Computed values

Formula	Space group	System	Functional	Remark	Result
beta1-NiZn (110)	P4/mmm	5.7 Å thick film	DFT-r2SCAN	-	average nearest-neighbor distance 2.440 angstrom; geometric slab thickness excluding atomic radii 3.957 angstrom; min. internuclear distance 2.390 angstrom
Sc2TiSiO7	Cm	-	DFT-PBEsol	doubtful	m_e* 3.32 mₑ
ordered Ta0.5Nb0.5P	Cm	neutral Ta vacancy (V_Ta) (site 1 of 3), 36 atoms/cell	DFT-PBEsol	-	mean density of states in a window of roughly ±0.4 eV centred on E_F 0.388 states/eV per atom
TiMoN2	P-6	-	DFT-PBEsol	-	mean density of states in a window of roughly ±0.4 eV centred on E_F 0.295 states/eV per atom